First-principles data

| Formula | Space group | Case | Functional | Remark | Calculated band gap [eV] |
|---|---|---|---|---|---|
| Ba$_3$SrFe$_2$Se$_9$ | No. 156 | - | WC | not the ground state | 0.00 |
| CoCrS2Br2 | - | sheet, +1% uniaxial strain along a shortest lattice vector | hybrid DFT (HSE06) | - | 1.40 |
| C10H10O4Se2 | P-1 | - | DFT-PBEsol | - | 2.62 |
| MnCo$_4$Pt | No. 10 | - | TM | - | 0.00 |